DFT results

Q: What does LDA give for Na at the Sr position in Ba2 O6 Sr1 Ta1 in #14 (site fraction 1/4)?
A: The density of electronic states g(E) within roughly 0.4 eV on either side of the Fermi level is 0.965 states/eV per atom.

Task: estimate the rVV10 result for Nb at the Mo position (site 2 of 2) in Mo3 Se8 Ta1 in #44 (site fraction 1/6).
Answer: density of electronic states g(E) within roughly 0.4 eV on either side of the Fermi level 0.525 states/eV per atom

Q: What does r²SCAN give for W4MoC5 in P-6m2?
A: The density of electronic states g(E) within roughly 0.4 eV on either side of the Fermi level is 0.159 states/eV per atom.

Q: What does optB88-vdW give for S2 Se2 Sn1 Ti1 in #44?
A: The density of electronic states g(E) within roughly 0.4 eV on either side of the Fermi level is 0.292 states/eV per atom.

Q: What does PBEsol give for Mn4 P2 U1 in #136?
A: The density of electronic states g(E) within roughly 0.4 eV on either side of the Fermi level is 1.508 states/eV per atom.

Task: estimate the r2SCAN+SOC result for Pb substituting for In in BaMgAg2In2 in P-3m1 (12.5% Pb).
Answer: density of electronic states g(E) within roughly 0.4 eV on either side of the Fermi level 0.466 states/eV per atom

Task: estimate the HSE06 result for Al at the In position (11-fold site) in In5 Pt1 Zr1 in #123 (site fraction 1/20).
Answer: density of electronic states g(E) within roughly 0.4 eV on either side of the Fermi level 0.358 states/eV per atom

Task: estimate the r2SCAN+SOC result for neutral Ta on the Mo site (site 5 of 5) in Mo5 Ta1 W1 in #107 (35 atoms per supercell).
Answer: density of electronic states g(E) within roughly 0.4 eV on either side of the Fermi level 0.445 states/eV per atom

Task: estimate the HSE06 result for a neutral C-site vacancy in C1 Cu1 Nb2 in #194 (32 atoms per supercell).
Answer: density of electronic states g(E) within roughly 0.4 eV on either side of the Fermi level 0.495 states/eV per atom

Task: estimate the r2SCAN+SOC result for a neutral Ge-site vacancy in Ge2 Si2 Ta1 W1 in #123 (24 atoms per supercell).
Answer: density of electronic states g(E) within roughly 0.4 eV on either side of the Fermi level 0.366 states/eV per atom

Q: What does OFR2 give for S substituting for B (site 2 of 2) in β-MoB2 in R-3m (1 in 16)?
A: The density of electronic states g(E) within roughly 0.4 eV on either side of the Fermi level is 0.292 states/eV per atom.

Q: What does HSE06 give for Nb at the Sc position (8-fold site) in In1 Sc3 Zn2 in #123 (site fraction 1/12)?
A: The density of electronic states g(E) within roughly 0.4 eV on either side of the Fermi level is 0.446 states/eV per atom.

Task: estimate the r2SCAN+rVV10 result for As substituting for Si (11-fold site) in Ni2Si in P-62m (1 in 9) (remark: doubtful: the average over energy may be far from the value at the Fermi level itself, and can even change the other way).
Answer: density of electronic states g(E) within roughly 0.4 eV on either side of the Fermi level 0.316 states/eV per atom

Task: estimate the r2SCAN+rVV10 result for Fe at the Ir position in Ca2 Ir1 La1 Sr1 in #10 (site fraction 1/6).
Answer: density of electronic states g(E) within roughly 0.4 eV on either side of the Fermi level 0.707 states/eV per atom, spin polarization ratio near the Fermi energy -2.63 % and largest single-site spin moment (m_max) 2.825 Bohr magnetons

Task: estimate the HSE06 result for Ag at the Zr position in Al4 C5 Zr2 in #166 (site fraction 1/6).
Answer: density of electronic states g(E) within roughly 0.4 eV on either side of the Fermi level 0.211 states/eV per atom

Q: What does PBEsol give for Ni substituting for Cu (next to 8 Cu and 4 Ga) in AuCu5Ga2 in I4/mmm (1 in 20)?
A: The density of electronic states g(E) within roughly 0.4 eV on either side of the Fermi level is 0.320 states/eV per atom.

Task: estimate the HISS result for O6 Rh2 Sr1 in #162.
Answer: density of electronic states g(E) within roughly 0.4 eV on either side of the Fermi level 0.187 states/eV per atom, spin polarization ratio near the Fermi energy -100 % and largest single-site spin moment (m_max) 0.908 Bohr magnetons

Q: What does r2SCAN+SOC give for a neutral Hf-site vacancy in a sheet of Hf2 Se6 Ta1 (27 atoms per supercell) (remark: doubtful)?
A: The density of electronic states g(E) within roughly 0.4 eV on either side of the Fermi level is 0.291 states/eV per atom.

Task: estimate the PBEsol result for Ag2 Pd1 Pt5 in #12.
Answer: density of electronic states g(E) within roughly 0.4 eV on either side of the Fermi level 1.206 states/eV per atom

Task: estimate the revTPSS result for Al1 Mo4 W1 in #12.
Answer: density of electronic states g(E) within roughly 0.4 eV on either side of the Fermi level 0.586 states/eV per atom

Task: estimate the LDA result for Bi substituting for Ni in HfNi2Si2 in I4/mmm (1 in 10).
Answer: density of electronic states g(E) within roughly 0.4 eV on either side of the Fermi level 0.418 states/eV per atom

Q: What does AM05 give for Cu2 Sb2 Sn1 Sr1 in #164?
A: The density of electronic states g(E) within roughly 0.4 eV on either side of the Fermi level is 0.199 states/eV per atom.

Task: estimate the r²SCAN result for S at the N position (site 2 of 2) in N1 Ta1 W1 in #157 (site fraction 1/9).
Answer: density of electronic states g(E) within roughly 0.4 eV on either side of the Fermi level 0.470 states/eV per atom

Q: What does r²SCAN give for a neutral N vacancy (site 3 of 3) in Ti8N4O in P-4m2 (26-atom cell)?
A: The density of electronic states g(E) within roughly 0.4 eV on either side of the Fermi level is 0.605 states/eV per atom.

Task: estimate the r²SCAN result for Al1 Nb2 Ta2 V1 in #12.
Answer: density of electronic states g(E) within roughly 0.4 eV on either side of the Fermi level 0.934 states/eV per atom and E_mix (ref. Nb2V3Al and Nb2Ta3Al, both R-3m) -4.743 meV per atom

Q: What does PBEsol give for a neutral Ag-site vacancy (site 1 of 3) in Ag5 Bi1 Sc6 in #71 (24 atoms per supercell) (remark: doubtful: it relaxed to a cell whose proportions differ from the given one's by over 8%)?
A: The density of electronic states g(E) within roughly 0.4 eV on either side of the Fermi level is 1.078 states/eV per atom.

Task: estimate the PBEsol result for Mg3Pd12Ga in P4/mmm.
Answer: density of electronic states g(E) within roughly 0.4 eV on either side of the Fermi level 0.823 states/eV per atom

Task: estimate the HSE06 result for C3 Ge4 Si5 in #156.
Answer: density of electronic states g(E) within roughly 0.4 eV on either side of the Fermi level 0.109 states/eV per atom

Task: estimate the PBEsol result for As at the Se position (site 2 of 4) in Fe1 Sb2 Se4 in #2 (site fraction 1/16) (remark: not the ground state).
Answer: density of electronic states g(E) within roughly 0.4 eV on either side of the Fermi level 0.641 states/eV per atom, spin polarization ratio near the Fermi energy -29.80 %, net spin magnetisation per cell 9.912 Bohr magnetons and largest single-site spin moment (m_max) 3.037 Bohr magnetons

Q: What does r2SCAN+SOC give for a neutral C interstitial in C1 Hf6 N2 in #162 (27 atoms per supercell)?
A: The density of electronic states g(E) within roughly 0.4 eV on either side of the Fermi level is 0.500 states/eV per atom.

Task: estimate the SOGGA result for Bi substituting for Si in Mn2FeSi in I4/mmm (1 in 8) (remark: doubtful).
Answer: density of electronic states g(E) within roughly 0.4 eV on either side of the Fermi level 0.896 states/eV per atom, spin polarization ratio near the Fermi energy 71.47 %, net spin magnetisation per cell 17.09 Bohr magnetons and largest single-site spin moment (m_max) 2.731 Bohr magnetons

Task: estimate the r²SCAN result for a neutral Cu vacancy in Nb5Pt4Cu in P4/mmm (40-atom cell) (remark: doubtful).
Answer: density of electronic states g(E) within roughly 0.4 eV on either side of the Fermi level 0.741 states/eV per atom